gaseous MoCl3(OtBu), name: (tert-butoxo)trichloromolybdenum
functional: ωB97M-V//ωB97X-D3(BJ)
GS spin multiplicity: 3

amorphous SiO2 surface at a coverage of 4.1 OH per nm², N atom (in C6H16HfN2; bonded to 2 C and Hf; one of 2 alike) of the adsorbed product of the step O-H* + O-Hf(NEtMe)3* → (O)2Hf(NEtMe)2* + HNEtMe (earlier: Hf(NEtMe)4 binds at O-H and loses NEtMe as HNEtMe), adsorbate coverage of 0.69 per nm²
functional: HSE06 ΔSCF on r2SCAN+rVV10 geometries
remark: its lab check passed, but had no case like this; one small patch, and a learned potential made the glass; the surface is metastable, as it has a lower form; the product may have lower forms
N 1s core ionization energy (relative to the vacuum level of the surface with no adsorbate, calibrated using one experimental peak): 403.29 eV

amorphous In-Ga-Zn oxide (In:Ga:Zn = 2:1:1), O atom (neighbours Ga at 1.88 Å (which has 4 O), In at 2.11 Å (6 O), In at 2.12 Å (6 O); 2.48 Å from the defect) at an O vacancy (charge +1; the missing O was bonded to 1 In, 2 Ga and 1 Zn; nearest metals Ga at 1.8 Å, Ga at 1.9 Å, In at 2.2 Å, Zn at 2.2 Å and In at 3.7 Å)
functional: LAK on r2SCAN geometries
remark: not checked against measurements; a learned potential made the glass; this form is never the stable one in HSE06
A_iso(¹⁷O): -66.5 MHz
smallest-magnitude ¹⁷O A-tensor principal component: -54.4 MHz
intermediate-magnitude principal component of the oxygen-17 hyperfine interaction: -54.7 MHz
principal ¹⁷O hyperfine coupling constant of largest magnitude: -90.3 MHz

reaction hfac* → CHC(CF3)O* + CF3CO* on Rh(211), hfac: hexafluoroacetylacetonate
functional: r2SCAN+rVV10//rev-vdW-DF2
remark: the same calculation in rev-vdW-DF2 missed its lab check; the slab's lower magnetic state isn't used
activation energy (Ea) relative to the adsorbed reactant state: 0.94 eV

gas-phase reaction Mg(MeCp)2 → Mg(MeCp) + MeCp
functional: a collision-limit estimate on ωB97M-V//PBE0-D3(BJ)
remark: not checked against measurements
upper bound on log10(k∞/s⁻¹) at 200 °C: -17.1
upper bound on log10(k∞/s⁻¹) at 300 °C: -10.6
upper bound on log10(k∞/s⁻¹) at 400 °C: -6.0

B20 CoSi, N substituting for Si (NSi)
functional: PBEsol
remark: not checked against measurements
formation energy change ΔE_form for a -1.5% hydrostatic change in cell volume: -3 meV
formation energy change ΔE_form for a +1.5% hydrostatic change in cell volume: -7 meV
change in defect formation energy at -2% biaxial strain in the (001) plane: -65 meV
change in defect formation energy at -1% strain under uniaxial stress along [100]: -8 meV
change in defect formation energy at +1% strain under uniaxial stress along [100]: -7 meV

gas-phase reaction MoI3 → MoI2 + I
functional: a collision-limit estimate on PBE0-D3(BJ)
remark: not checked against measurements
upper bound on log10(k∞/s⁻¹) at 200 °C: -10.6
upper bound on log10(k∞/s⁻¹) at 300 °C: -5.8
upper bound on log10(k∞/s⁻¹) at 400 °C: -2.4

gas-phase dissociative electron attachment e⁻ + Zr(NMe2)(OH)2 → Zr(OH)2 + NMe2⁻
functional: ωB97M-V//ωB97X-D3(BJ)
remark: not checked against measurements; a ground state's spin is unsure
thermodynamic energy threshold E_thr at 0 K: 3.58 eV

Ti_B defect in a freestanding h-BN monolayer
functional: r2SCAN+rVV10 with spin–orbit coupling
remark: such values missed their lab check
(0/+1) defect level above the top of the valence band: 1.13 eV
absolute (+1/0) transition level (vacuum level = 0): -4.91 eV

cubic AlP (space group #216), Sc substituting for Al at an intrinsic stacking fault (ISF) on (111), in the q = 0 charge state
functional: r2SCAN (VASP)
QTAIM charge of Sc in the site adjacent to the fault plane: 1.7 e
minimum Sc–P separation for the site nearest the fault plane: 2.525 angstrom
Sc off-site displacement (site nearest the fault plane): 0.07 angstrom
Bader charge of Sc far from the fault: 1.7 e
distance from Sc to its nearest P neighbor in the bulk-like region far from the fault: 2.522 angstrom
distance of the Sc atom from its ideal site in the bulk-like region far from the fault: 0.01 angstrom

monoclinic InGaZnO4 (space group #10), Li substituting for Zn complexed with interstitial H (Li_Zn–H_i), no cation disorder, net spin moment per supercell 1 μB in charge state +1 and 0 μB in charge state 0
functional: HISS
remark: this method missed its lab check
(0/+1) defect level above the top of the valence band: 0.67 eV
(0/+1) defect level below the bottom of the conduction band: 3.38 eV

rock-salt MgO, Gd substituting for Mg (GdMg), best-case growth conditions for incorporation, μ_Gd = -0.45 eV and μ_Mg = 0 eV with the elemental standard states as zero
functional: r2SCAN with HSE06 band edges
remark: the guest's 4f shell is frozen; not checked against measurements
defect formation energy at the valence band maximum (q = +1): -2.42 eV
defect formation energy with EF halfway between the VBM and CBM: 0.85 eV